Computed values

tetragonal Hf$_{2}$O$_{8}$SiSn [I$\bar{4}$m2, #119] / WC (remark: doubtful: it includes the strain energy of another functional's geometry) / mixing energy relative to HfSiO$_{4}$ and HfSnO$_{4}$ in the I41/amd structure 31.81 meV/atom